Calculated properties

According to DFT-r2SCAN, a threefold-coordinated In atom (two P neighbors, one O neighbor, one dangling bond) near the HfO$_{2}$/In-terminated InP(001) interface (1.0 Å into the InP from interface 2, the lower cation-terminated (001) face of InP against HfO2) (remark: one site in one model; one charge is only metastable; the carrier is trapped on other atoms nearby; a charge may be bound only by the small cell; the same calculation in HSE06 failed its lab check on Si and SiC) has a (+1/0) charge transition level above the VBM of InP of 1.56 eV and a (0/-1) charge transition level above the VBM of InP of 1.53 eV.